formula, space group, functional, energy offset between the first and second valence bands [eV]
Tl2PbHfS4, C2/c, r²SCAN+rVV10, 0.70
Rb(HF)(H2PO4), Pna2_1, r2SCAN, 0.00
Na2NiO2, Cmc2_1, r²SCAN+U, 0.00
MgHfN2, I4_1/amd, r2SCAN, 0.00
AsS2, P-1, r²SCAN+rVV10, 0.25
Na2NdHoO4, I-4m2, r2SCAN, 0.00
Sc3SI4Br3, P3m1, r²SCAN+rVV10, 0.00
C10H9ClN2O, P-1, r²SCAN+rVV10, 0.01
C28H26N4S4, P-1, r²SCAN+rVV10, 0.39
CsUVO6, P2_1/c, r2SCAN, 0.00
Sr6SeS5, C2/m, r²SCAN+rVV10, 0.00
NaAlP2O7, P2_1/c, r2SCAN, 0.05
CsK2Bi, Fm-3m, r²SCAN+rVV10, 0.00
CuScSe2, C2/m, r2SCAN, 0.04
C11H11ClN2O3, P-1, r²SCAN+rVV10, 0.00
Mg3TiO2(BO3)2, Pmc2_1, r2SCAN, 0.00
β-K2SO4-type Cs2ZnCl4, -, r²SCAN+rVV10, 0.00
Zn(N3)2, P2_1/c, r²SCAN+rVV10, 0.00
CsCeS2F, P2_1/m, r²SCAN+rVV10, 0.03
C17H12ClNO, P-1, r²SCAN+rVV10, 0.01
LiBaIrF6, P312, r2SCAN, 0.00
IrAs3O9, P-1, r2SCAN, 0.03
Cs3NaTh2S6, C2/m, r²SCAN+rVV10, 0.00
AgCu3S2, Ibam, r2SCAN, 0.42
RbIn2PaBr8, P2/m, r²SCAN+rVV10, 0.20
Zn3GaB6PO12, R3m, r2SCAN, 0.00
Na2LiIBr6, P1, r²SCAN+rVV10, 0.22
CeAg2HgCl8, P2/m, r²SCAN+rVV10, 0.01
SrPdGeO5, C2/c, r2SCAN, 1.11
YMgAlS4, Imma, r2SCAN, 0.00
SrH2Br4, I-42d, r²SCAN+rVV10, 0.03
C6H6Br2, P3_221, r²SCAN+rVV10, 0.00